Simulation summary

Task: estimate the PBEsol result for the point defect Ni_Fe in FeCo₇ intermetallic [Fm3̄m] (1 in 4).
Answer: electronic density of states near the Fermi level (within about 0.4 eV) 1.143 states/eV per atom, spin polarization near the Fermi level -52.90 %, M_tot per cell 53.66 μB and largest on-site spin moment 2.520 μB

Q: What does vdW-DF-cx give for a (010) film of Hf3Pt2PdZnIn2 (about 13 Å thick ({10-10} on the underlying hexagonal axes))?
A: The work function φ is 4.05 eV.

Task: estimate the r²SCAN+rVV10 result for the neutral point defect Va_Ni (site 5 of 8) in FePtPd₂Ni₁₂ intermetallic [Pmm2] (32-atom cell) (remark: doubtful).
Answer: M_tot per cell 25.99 μB

Task: estimate the PBEsol result for PbHf2ZrO7 [P21/m].
Answer: mean atomic volume 14.4 Å^3/atom

Task: estimate the rVV10 result for ZrRh [Cmcm] (remark: doubtful: it includes the strain energy of another functional's geometry).
Answer: ΔEf -0.79 eV/atom

Q: What does PBEsol give for a neutral Al vacancy (site 1 of 3) in LaY2Al9 [C2/m] (36-atom cell, from the pure elements)?
A: The defect formation energy is 1.51 eV.

Task: estimate the r2SCAN result for the (100) surface of AgSn₅Sb₄ (silver tin antimonide) [I4/mmm] (12.0 Å film).
Answer: average nearest-neighbor distance ⟨dNN⟩ 2.912 Å, height difference between the highest and lowest nuclei in the film 10.21 Å and shortest nearest-neighbor distance 2.763 Å

Task: estimate the r2SCAN result for BaCu₂InSe₃S [Cm].
Answer: ΔEf -0.88 eV/atom

Q: What does SCAN+rVV10 give for PbRuO₃ (lead ruthenium oxide) [P2₁/m]?
A: The directionally averaged hole effective mass (harmonic mean) is 0.580 m_0.

Q: What does r²SCAN+rVV10 give for the point defect H_O (site 1 of 4) in Ba₂ZnO₃ (barium zinc oxide) [C2/c] (1 in 12)?
A: The substitutional energy is 5.20 eV.

Q: What does HSE06 give for the point defect Nb_V in VIr₃ intermetallic [Pm3̄m] (1 in 8)?
A: The substitutional energy is -0.57 eV.

Task: estimate the PBEsol result for the (010) surface of FePd₆Au₅ intermetallic [Cmmm] (11.9 Å film).
Answer: electronic density of states near the Fermi level (within about 0.2 eV) 0.623 states/eV per atom, spin polarization near the Fermi level -20.76 % and largest on-site spin moment 3.404 μB